First-principles data

* antimony oxybromide (space group C2/m): r2SCAN+D4 calculated density 5.00 g/cc, formation energy with respect to competing phases 8 meV per atom
* CaMgAs2O7 (space group C2): r2SCAN+rVV10 calculated density 3.89 g/cc, formation energy with respect to competing phases 11 meV per atom, cohesive energy 4.95 eV per atom
* chalcostibite copper antimony disulfide: r2SCAN+rVV10 calculated density 5.04 g/cc, formation energy with respect to competing phases 2 meV per atom, cohesive energy 3.60 eV per atom [measured: density 4.95 g/cm³ (chalcostibite, natural mineral)]
* Au1 In1 Li1 Na1 (space group F-43m): r2SCAN calculated density 7.43 g/cc, cohesive energy 2.49 eV per atom, density of states at the Fermi energy 0.336 per eV per atom
* Ta2 Te3 (space group C2/m): optB86b-vdW calculated density 9.44 g/cc, formation energy with respect to competing phases -13 meV per atom, density of states at the Fermi energy 0.47 per eV per atom
* Na2SrPdBi4 (space group P4/nmm): r2SCAN+rVV10 calculated density 8.00 g/cc, formation energy with respect to competing phases 18 meV per atom, cohesive energy 2.87 eV per atom, density of states at the Fermi energy 0.47 per eV per atom
* BeC7N2 (space group I-4m2): r2SCAN calculated density 3.45 g/cc, cohesive energy 6.72 eV per atom
* Br6 Pd1 Se2 (space group C2/m): rev-vdW-DF2 calculated density 4.20 g/cc, formation energy with respect to competing phases 84 meV per atom